K3Cu3Se2S (space group Cmcm), anion: S
functional: r²SCAN+rVV10
hydrolysis reaction energy ΔE for H2S generation: -0.08 eV per H₂O